TaMo (C2/m), (010) surface, 4.5 Å film by MACE-MPA-0 (machine-learned potential) → surface energy σ 2.6 J/m^2
V8N (100) (P42/mnm), film thickness 4.3 Å by PBEsol → surface energy σ 3.0 J/m^2
Ba3Mg2Zn (P4/mmm), (101) surface, 11.7 Å film by HSEsol (remark: doubtful: it includes the strain energy of another functional's geometry) → surface energy σ 0.5 J/m^2
Rb2WF4Cl2 (010) (C2/m), film thickness 9.2 Å by PBEsol → surface energy σ 0.3 J/m^2
L12 Ni3Ge (311), film thickness 5.3 Å by BEEF-vdW (remark: doubtful: it includes the strain energy of another functional's geometry) → surface energy σ 1.9 J/m^2
TiCo3 (100) (I4/mmm), film thickness 7.1 Å by PBEsol → surface energy σ 2.8 J/m^2
Sc2IrCoGa4 (Amm2), (010) surface, 10.2 Å film by r2SCAN → surface energy σ 1.7 J/m^2
Hf2B3 (100) (Cmcm), film thickness 5.2 Å by PET-MAD-S 1.6 (machine-learned potential) → surface energy σ 3.7 J/m^2
Ti2TaAl3 (010) (Cmmm), film thickness 5.9 Å by r2SCAN → surface energy σ 1.8 J/m^2
TiO2 (titanium(IV) oxide) (Pnma), (001) facet, film thickness 13.6 Å by WC (remark: doubtful: it includes the strain energy of another functional's geometry) → surface energy σ 0.8 J/m^2; vs experiment: TiO2 (rutile, P42/mnm): mean surface energy = 2.2 J/m² (anhydrous surface)
NaLi2CrO4 (100) (I-42m), film thickness 7.5 Å by PET-OMat-S (machine-learned potential) → surface energy σ 0.7 J/m^2
Pd6CuZn2 (Fmmm), (100) surface, 4.0 Å film by PBEsol → surface energy σ 1.8 J/m^2
SnGe4C (010) (Cm), film thickness 3.8 Å by PBEsol → surface energy σ 0.7 J/m^2
Ru3RhAl4 (110) (P4/mmm), film thickness 4.2 Å by SOGGA (remark: doubtful: it includes the strain energy of another functional's geometry) → surface energy σ 2.8 J/m^2
La4YGa5 (101) (P4/mmm), film thickness 3.6 Å by r2SCAN → surface energy σ 1.1 J/m^2
Mn3Au4 (I4/mmm), (110) surface, 11.7 Å film by AM05 (remark: not the ground state; doubtful: it includes the strain energy of another functional's geometry) → surface energy σ 1.5 J/m^2
Zr2Ir6B (Fm-3m), (111) surface, 9.3 Å film by r2SCAN → surface energy σ 2.5 J/m^2
Fe3Co2 (101) (P4/mmm), film thickness 11.0 Å by r2SCAN → surface energy σ 3.0 J/m^2
CaLa2Zn (001) (Immm), film thickness 18.4 Å by HSE06 (remark: doubtful: it includes the strain energy of another functional's geometry) → surface energy σ 1.0 J/m^2
La2Rh2In (100) (P4/mbm), film thickness 3.8 Å by HSE12 (remark: doubtful: it includes the strain energy of another functional's geometry) → surface energy σ 1.0 J/m^2
Nb5Pt4Cu (110) (P4/mmm), film thickness 5.9 Å by r2SCAN → surface energy σ 2.4 J/m^2
Hf3MnIr2 (P4/mmm), (110) surface, 9.2 Å film by PET-OMat-S (machine-learned potential) → surface energy σ 1.7 J/m^2
M-type gadolinium orthotantalate (110), film thickness 14.4 Å by HSEsol (remark: doubtful: it includes the strain energy of another functional's geometry) → surface energy σ 1.2 J/m^2
CaPd2Sb (Pnma), (100) surface, 11.3 Å film by HSE06 (remark: doubtful: it includes the strain energy of another functional's geometry) → surface energy σ 1.1 J/m^2